crystal	symmetry	system	functional	remark	result
β-Ga2O3	C2/m	Fe(Ga)-In(Ga) complex, charge +1, spin 2, on the Ga site with 6 O at a mean 2.00 Å and the Ga site with 6 O at a mean 2.00 Å, about C1 symmetry, nucleus: Ga with 4 O at 1.82 to 1.89 Å, 3.39 Å from the atom with the most spin	DFT-HSE06	the ground state is unsure	⁶⁹Ga quadrupole coupling constant 23.5 MHz; asymmetry parameter of the electric-field-gradient (EFG) tensor 0.37; site spin magnetisation (Voronoi-cell integration) 0.005 electrons; s-orbital spin population in the atom's PAW sphere 0.002 electrons; Np↑ − Np↓ in the atom's PAW sphere 0.003 electrons; d-orbital spin population in the atom's PAW sphere 0.001 electrons
wurtzite GaN	P6_3mc	In(Ga)-V(Ga) complex, charge -2, spin 1/2, about Cs symmetry, nucleus: Ga with 4 N at 1.90 to 1.97 Å, 1.9 Å from the atom with the most spin, mean of 2 alike	PBEsol on HSE06 geometries	-	⁶⁹Ga quadrupole coupling constant 16.2 MHz; site spin magnetisation (Voronoi-cell integration) -0.002 electrons